DFT results

PBEsol predicts that a (010)-oriented Ba₂SrAl₂As₄ surface in C2/m (8.3 Å thick film) has an electron affinity of 3.22 eV. PBEsol predicts that Pt4Ag in I4/m has a density of states within about 0.2 eV of the Fermi level of 1.334 states/eV per atom. r²SCAN predicts that a (010)-oriented Y₄ZnGa₃ surface in Imm2 (10.7 Å thick film) has a surface energy of 1.37 J/m2. r²SCAN gives neutral antisite In on the P sublattice (InP) in InBPAs in Pmm2 (32-atom supercell) (remark: doubtful: the result may have an error that comes from the set-up or the analysis) a mean outward shift of the defect site's first shell of neighbours of 0.346 Å. r2SCAN+D3(BJ) gives a Bi substitutional on Hg (BiHg) (next to 2 Se and 2 Te) in Cd₂Hg₂Se₃Te in P1 (1 out of 8) (remark: doubtful: it includes the strain energy of another functional's geometry) a substitution energy of 1.16 eV. r²SCAN predicts that a S substitutional on O (SO) in Rb₂IrO₂F₄ in C2/m (1 out of 8) has a substitution energy of 1.95 eV. r2SCAN+rVV10 predicts that a (112̄0)-oriented KBrF₆ surface in R3̄m (7.7 Å thick film) has an electron affinity of 4.47 eV. r2SCAN+rVV10 predicts that a (101̄0)-oriented CoNiGe surface in P6̄2m (22.8 Å thick film) has a density of states within about 0.2 eV of the Fermi level of 0.669 states/eV per atom, a spin polarisation near the Fermi level of -43.49 % and a largest spin moment on one atom of 1.700 μB. PBEsol gives a (100)-oriented Ca₄Sb₂N surface in I4/mmm (7.1 Å thick film) a density of states within about 0.2 eV of the Fermi level of 0.674 states/eV per atom. PBEsol predicts that Al substituting for Si (site 3 of 3) in Ca2PtPd3Si4 in C222 (1 in 12) has a substitution energy of 0.22 eV. SCAN gives a neutral Xe interstitial defect (Xeᵢ) in BaMnZnF₆ in P312 (27-atom supercell) a computed widest gap near the Fermi level of 2.994 eV and a computed gap between filled and empty levels of 2.994 eV. r2SCAN+SOC predicts that HfTaGe in P4/nmm has a density of states within about 0.2 eV of the Fermi level of 0.370 states/eV per atom. r²SCAN predicts that a neutral B interstitial defect (Bᵢ) in Ba₂MoO₄ in I4/mmm (35-atom supercell) has a largest shift of a host atom of 0.211 Å. SCAN+rVV10 predicts that Ir substituting for Ti in corundum-type Ti2O3 in R-3c (1 in 16) (remark: doubtful: it includes the strain energy of another functional's geometry) has a substitution energy of 7.50 eV. r2SCAN+D3(BJ) gives a (001)-oriented LiVSi₂O₆ surface in C2/c (9.9 Å thick film) a computed band gap of 0.33 eV. PBEsol predicts that a (101̄0)-oriented Fe₂Co₃Ga surface in P3̄m1 (6.9 Å thick film) has a work function of 4.57 eV. r²SCAN gives a Pb substitutional on Ta (PbTa) in A15 Ta₃Au (1 out of 24) (remark: doubtful: the average over energy may be far from the value at the Fermi level itself, and can even change the other way) a density of states within about 0.4 eV of the Fermi level of 0.925 states/eV per atom. r²SCAN predicts that a Cr substitutional on Mn (CrMn) in spinel MnO₂ (1 out of 8) (remark: not the ground state) has a lattice constant a of 8.051 Å, a mean distance from the doped site to its 6 nearest neighbours of 1.915 Å and a change in volume per atom of 0.685 %. HSE06 gives an O substitutional on S (OS) in Ca₂BiS in R3̄m (1 out of 7) a density of states within about 0.4 eV of the Fermi level of 0.162 states/eV per atom. PBEsol predicts that Ir substituting for Co in InCoSb in F-43m (1 in 8) has a substitution energy of -0.28 eV. r2SCAN+D3(BJ)-ATM gives a Lu substitutional on Nb (LuNb) (site 2 of 2) in NbSe₂ in P6₃/mmc (1 out of 12) a density of states within about 0.4 eV of the Fermi level of 0.569 states/eV per atom. PBEsol gives a (110)-oriented Ni₃AuZn₂ surface in P4/mmm (5.9 Å thick film) a surface energy of 1.76 J/m2. r2SCAN+rVV10 predicts that Si substituting for S (site 1 of 8) in AsS2 in P21 (1 in 16) has a substitution energy of 2.32 eV. BEEF-vdW gives an Ag substitutional on Au (AgAu) in CuPd₆AuSn₄ in P3̄m1 (1 out of 4) (remark: doubtful: it includes the strain energy of another functional's geometry) a substitution energy of -0.05 eV.